DFT-LDA predicts that Cd2HgF6 (space group C2/m) has a largest normal-mode wavenumber at the simulation cell's Brillouin-zone center of 400.6 cm⁻¹ and an E − E(Immm ordering) of -0.130 meV per atom.

GGA-PBEsol gives MnSe (manganese monoselenide) (space group R$\bar{3}$m) (+2% biaxial strain in the (11-20) plane) a largest normal-mode wavenumber at the simulation cell's Brillouin-zone center of 168.8 cm⁻¹, a maximum site-projected spin moment of 4.092 μ_B, a strain energy of 6.152 meV per atom and an average of the two in-plane principal stresses (tension taken as positive) of 2.601 GPa.

PET-OMat-S (machine-learned potential) predicts that a freestanding sheet of WS$_{2}$ (tungsten(IV) sulfide) has a largest normal-mode wavenumber at the simulation cell's Brillouin-zone center of 415.0 cm⁻¹.

MACE-MPA-0 (machine-learned potential) predicts that RuSnSe$_{4}$ (space group Cmmm) has a largest normal-mode wavenumber at the simulation cell's Brillouin-zone center of 191.4 cm⁻¹.

PET-OMat-S (machine-learned potential) predicts that CrWO$_{6}$ (space group P4/n) has a largest normal-mode wavenumber at the simulation cell's Brillouin-zone center of 981.2 cm⁻¹.

rigid-ion Morse (force field) gives MnNd$_{2}$O$_{4}$ (space group Fmmm) (remark: doubtful: it relaxed to a cell whose proportions differ from the given one's by over 8%) a largest normal-mode wavenumber at the simulation cell's Brillouin-zone center of 819.5 cm⁻¹.

r²SCAN gives cubic perovskite potassium trifluoronickelate (space group Pm$\bar{3}$m) (-3% biaxial strain in the (001) plane) a largest normal-mode wavenumber at the simulation cell's Brillouin-zone center of 591.3 cm⁻¹, a maximum site-projected spin moment of 1.658 μ_B, a strain energy of 15.46 meV per atom and an average of the two in-plane principal stresses (tension taken as positive) of -6.919 GPa. In the lab, unstrained KNiF3 (perovskite, Pm-3m) shows an ordered moment of 1.9 μB (for Ni, neutron diffraction).

MACE-MPA-0 (machine-learned potential) gives Al$_{2}$BiLaO$_{6}$ (space group P4$_{2}$/mcm) a largest normal-mode wavenumber at the simulation cell's Brillouin-zone center of 698.4 cm⁻¹ and an E − E(I$\bar{4}$2m ordering) of 1.275 meV per atom.

PET-OMAD-S (machine-learned potential) predicts that Au2ZnSnSe4 (space group Aem2) has a largest normal-mode wavenumber at the simulation cell's Brillouin-zone center of 227.4 cm⁻¹ and an E − E(I$\bar{4}$ ordering) of 43.85 meV per atom.

GGA-PBEsol gives SO2 (space group P41212) a largest normal-mode wavenumber at the simulation cell's Brillouin-zone center of 1233 cm⁻¹.

PET-OMat-S (machine-learned potential) predicts that a freestanding sheet of NiO (nickelous oxide) (on the lattice of SnO) has a largest normal-mode wavenumber at the simulation cell's Brillouin-zone center of 615.3 cm⁻¹.

MACE-MPA-0 (machine-learned potential) predicts that HfZrSiO$_{6}$ (space group P222$_{1}$) (P2221 order with 100% unlike pairs) has a largest normal-mode wavenumber at the simulation cell's Brillouin-zone center of 942.0 cm⁻¹ and an E − E(P2 ordering) of -0.090 meV per atom.